First-principles data

We ran HSE06 hybrid DFT on the point defect Co_Ge in Ge₃TeSe₂ [P3m1, trigonal] (site 1b at 1/3 2/3 0.32) and found that its transition level above valence band (0/-1) is 0.35 eV and its transition level below conduction band (0/-1) is 0.35 eV.
When the point defect Hf_Ag in CsAgHfTe₃ [P2₁/m, monoclinic] is calculated with HSE06 hybrid DFT, the transition level above valence band (+2/+1) is 0.20 eV, the transition level below conduction band (+2/+1) is 0.57 eV, the transition level above valence band (+1/0) is 0.72 eV and the transition level below conduction band (+1/0) is 0.06 eV.
When the point defect Fe_Mg in inverse spinel MgGa₂O₄ [Imma, orthorhombic] is calculated with r²SCAN with HSE06 band edges, the transition level above valence band (+3/+2) is 0.32 eV.
We ran r²SCAN with HSE06 band edges on the point defect W_Sb in double perovskite Sr₂YSbO₆ (remark: further charges may be stable) and found that its transition level above valence band (+1/0) is 4.30 eV, its transition level below conduction band (+1/0) is 1.47 eV and its transition level below conduction band (0/-1) is 0.91 eV.